Calculated properties

* a-InGaZnO4 cooled at a rate of 3 × 10¹² K/s, In atom (neighbours O at 2.07, 2.08, 2.14, 2.21, 2.38 and 2.38 Å; nearest metal Zn at 3.07 Å; 2.69 Å from the defect) at interstitial H (charge +1; as a hydroxyl; nearest metals Ga at 2.5 Å, Ga at 2.5 Å, In at 2.7 Å, In at 2.7 Å and In at 3.0 Å): DFT (r2SCAN) (remark: not checked against measurements; a learned potential made the glass; without the cell's charged background, about 0.2 eV higher per unit of positive charge; with the core hole its sign may differ) initial-state In 1s core-level shift (CLS) from the mean In binding energy in the defect-free film 0.19 eV, ΔE_B(In 1s, initial state) with respect to the same site in the defect-free cell 0.38 eV
* NHNH* dissociation to NHN* + H* at the (10-15) surface of ruthenium: rev-vdW-DF2 (remark: this method missed its lab check) E_a from the adsorbed reactant 0.99 eV, saddle-point energy with respect to the gaseous reactant -2.20 eV
* reaction AlH2(Me-amd)* → AlH(Me-amd)* + H* on Al/Ir-terminated IrAl(110), Me-amd: N,N'-dimethylacetamidinate: optB88-vdW//rev-vdW-DF2 (remark: this method puts whole depositions too far uphill; a bond is so stretched that an adsorbate may be little more than its pieces) reaction energy E_rxn, non-interacting separate adsorbates -0.16 eV
* amorphous HfO2 surface with an OH density of 6.7 nm⁻², reaction Hf(NMe2)4 → HfC8H24N4(H)* (in which the surface's O-H bond parts, with what it took from the surface in brackets; Hf(NMe2)4 = tetrakis(dimethylamido)hafnium) at a full inhibitor layer of bis(dimethylamino)dimethylsilane (bound by SiMe2(NMe2)2 + H* → SiC4H12N* + C2H7N; 1.7 per nm²), supercell area of 1.19 nm²: optB88-vdW//r2SCAN+rVV10 (remark: not checked against measurements; one patch of a glass that a learned potential made) ΔE‡ relative to the separated reactants -0.52 eV, transition-state energy relative to the adsorbed state 0.64 eV, TS energy on the inhibited surface relative to that on the uninhibited surface, each at its best site 1.76 eV
* 0.5 ML O(3-fold hollow)/Mo(110)-(2×1), surface Mo atom (bonded to 2 O and 10 Mo, and to N of the adsorbate; 1.0 Å below the adsorbate-free surface's top heavy atom) beside intact adsorbed HfCp(NMe2)3, θ = 0.89 nm⁻²: RPBE ΔSCF on r2SCAN+rVV10 geometries (remark: its lab check passed, but had no case like this; at best metastable, as a reacted form is lower) Mo 3d5/2 core-level binding energy (CLBE, Fermi-level reference, aligned to one measured peak) 228.34 eV, Mo 3d5/2 BE shift from the substrate signal 0.45 eV
* β-Si3N4 in P63/m, Ge-P pair (Ge(Si)–P(Si)), charge -1, atom: Ge with 4 N at 1.82 to 1.86 Å, part of the defect: DFT (r2SCAN) QTAIM atomic charge of Ge in the ground state 2.19 e
* H2O2 adsorbed on Ir(111), with a quarter layer of O in fcc hollows (2×2), coverage 0.98 per nm², intact: rev-vdW-DF2 (remark: not checked against measurements; at best metastable, as a reacted form is lower in r2SCAN+rVV10) adsorption energy E_ads (negative = exothermic) -0.81 eV
* alpha-quartz SiO2 in P3221, C on Si's site next to F on O's site, in its lowest form at each charge: hybrid DFT (HSE06) (remark: its two charges lie on unlike sites or axes; not checked against measurements) trap level E_t − E_v (-/0) 6.68 eV
* Si, Au-N pair (Au(Si)–N(Si)), charge -1, spin 1/2, about Cs symmetry, nucleus: Si with 4 Si at 2.36 to 2.37 Å, 5.9 Å from the atom with the most spin, mean of 2 alike: DD-PBE0 on HSE06 geometries spin-up minus spin-down electron count in the atom's Voronoi cell 0.034 electrons
* elementary step Al(N(CH3)2)3Br* → Al(N(CH3)2)3* + Br* over the Al–Sc-terminated (111) surface of Al3Sc: RPBE//rev-vdW-DF2 E_a from the adsorbed reactant 0.31 eV
* Al3Ni in Pnma, 0.2 at.% excess Ni: PBEsol + dilute-defect thermodynamics (remark: the same calculation in r2SCAN missed its lab check on diffusion in compounds) c-axis effective activation energy for diffusion mediated by Al vacancies at 300 °C, E_f + E_m 1.67 eV, apparent activation energy for diffusion parallel to c by the Al interstitial mechanism at 300 °C, formation and migration energies combined 2.99 eV, apparent activation energy for diffusion parallel to c by the Ni interstitial mechanism at 300 °C, formation and migration energies combined 1.72 eV
* P substitution for Si at the (114)[1-10] symmetric tilt GB in C11b-type MoSi2, one solute per 0.81 nm² of boundary area: DFT (r2SCAN) (remark: not checked against measurements) E_seg at the most stable segregation site, relative to a substitutional site in bulk MoSi2 (negative if bound) -0.44 eV
* Lu5Ge3C in P63/mcm, r2SCAN-relaxed structure: LAK Sharvin conductance per unit area through the (0001) plane 0.413 ×10¹⁵ S/m², Sharvin conductance per unit area through the (10-10) plane 0.173 ×10¹⁵ S/m², Sharvin conductance per unit area through the (11-20) plane 0.172 ×10¹⁵ S/m², Sharvin conductance per unit area through the (10-11) plane 0.336 ×10¹⁵ S/m²
* aqueous cleavage of the Si-O bond of SiH(OH)2-OSiH3 (a cluster model of hydrogen silsesquioxane) by water (helped by H3PO4), 1 M etchant, 3 more waters treated explicitly, associative channel: LC-ωPBE-D3(BJ)/SMD//B3LYP-D4 (remark: this method missed its lab check; in ωB97M-V/SMD it lies below a neighboring minimum, so is no barrier from that side) Gibbs free energy of the first transition state (Si-O bond formation) relative to the separated reactants at 25 °C 55.8 kJ mol⁻¹, ΔG(separated reactants → TS2) at 25 °C (H transfer) 75.0 kJ mol⁻¹, free energy of the third transition state (Si-O bond breaking with hydrogen transfer) with respect to the isolated reactants at 25 °C 72.9 kJ mol⁻¹
* a-InZnO (In:Zn = 1:3), In atom (bonded to 5 O and 1 H; to 6 O without the defect; 1.80 Å from the defect) at an O vacancy holding two H (charge 0; as two H on metals; the missing O was bonded to 3 In and 1 Zn; nearest metals In at 2.1 Å, Zn at 2.1 Å, In at 2.2 Å, In at 2.6 Å and Zn at 2.9 Å): LAK on r2SCAN geometries (remark: such values missed their lab check, which had only other elements; a learned potential made the glass) ¹¹⁵In quadrupole coupling C_Q (eQV_zz/h) -311 MHz
* aqueous conversion of [Zr(OH)(H2O)6]³⁺ (capped octahedral, singlet) to [Zr(OH)(H2O)7]³⁺ (dodecahedral, singlet), stoichiometry completed with H₂O(l): ωB97M-V/SMD//B3LYP-D4 with 12 explicit outer waters and a learned potential's vibrations (remark: not checked against measurements; unsure by about 10 kJ/mol; a structure keeps a stray imaginary mode) standard Gibbs free energy change at 25 °C 31.0 kJ mol⁻¹
* 2H-WSe2, Be substituting for W: DD-RSH-CAM (remark: this charge state isn't settled) shortest Be–Se separation, defect charge +1 2.15 angstrom, off-centre displacement of the Be atom at charge +1 0.81 angstrom, shortest Be–Se separation, defect charge -3 2.26 angstrom, off-centre displacement of the Be atom at charge -3 0.76 angstrom
* oxygen vacancy with incorporated hydrogen near the interface between amorphous Al2O3 and the amorphous InGa3Zn2O8 beneath it, 0.3 Å into the a-InGa3Zn2O8 from interface 1: hybrid DFT (HSE06) (remark: one site in one model; includes a wider rearrangement of the stack; a lower structure may be missing; the passivant doesn't stay bonded at the defect; its depth differs with its charge; not checked against measurements) hydrogen binding energy with respect to interstitial H 5.5 Å into amorphous InGa3Zn2O8 (positive = bound), Fermi level at the valence-band maximum of amorphous InGa3Zn2O8 -0.31 eV, E_bind (> 0 if bound) relative to interstitial H 5.5 Å into amorphous InGa3Zn2O8, E_F at mid-gap (a-InGa3Zn2O8) -0.31 eV, E_b(H) referenced to H interstitial 5.5 Å inside a-InGa3Zn2O8, bound > 0, E_F = E_C of a-InGa3Zn2O8 -0.31 eV
* rutile SnO2 in P42/mnm, Cu on Sn's site, in its lowest form at each charge: HSEsol (remark: the spin is unsure; not checked against measurements) trap level E_t − E_v (0/+) 0.30 eV, pressure coefficient of the energy separation from the VBM up to the (+1/0) level -11 meV/GPa, ∂(E_CBM − ε(+1/0))/∂P 64 meV/GPa
* CH3C(CH2)NC(CH2)N* → CH3CCH2* + CH2C(N)N* on Ni/Si-terminated NiSi(111): r2SCAN+rVV10//rev-vdW-DF2 (remark: not checked against measurements) reaction energy E_rxn, non-interacting separate adsorbates -0.88 eV
* amorphous In-Ga-Zn-O (In:Ga:Zn = 2:3:1), O vacancy (charge +1; the missing O was bonded to 1 In and 2 Ga; nearest metals Ga at 1.8 Å, Ga at 2.0 Å, In at 2.3 Å, Ga at 3.4 Å and Zn at 3.6 Å): hybrid DFT (HSE06) (remark: not checked against measurements; a learned potential made the glass) energy with respect to the mean of the two adjacent charge states (positive means this state is never stable) 1.07 eV
* gas-phase dissociation Y(EtCp)3⁺ → Y(EtCp)2⁺ (rearranged) + EtCp: ωB97M-V//ωB97X-D3(BJ) (remark: not checked against measurements) 0 K dissociation energy 1.50 eV
* GaAs, Sb substituting for Ga, charge +2, atom: Ga with 4 As at 2.44 to 2.50 Å, 4.1 Å from the defect: PBEsol ΔSCF on r2SCAN geometries (remark: such values missed their lab check, which had only other elements; one k-point can split like atoms by about 0.3 eV) Ga 2p XPS chemical shift relative to the defect-free host 0.49 eV
* dissociation of adsorbed NH3 into NH2* and H* on Si-terminated C54 TiSi2(111): harmonic transition-state theory on r2SCAN+rVV10//rev-vdW-DF2 (remark: the same calculation in rev-vdW-DF2 missed its lab check on barriers) 200 °C forward rate constant, log10(k/s⁻¹) 3.9, 300 °C forward rate constant, log10(k/s⁻¹) 5.4, 400 °C forward rate constant, log10(k/s⁻¹) 6.4, log10 of the reverse rate constant in s⁻¹ at 300 °C, per site at unit coverages 1.5, log10 of the reactive sticking coefficient at 300 °C -4.5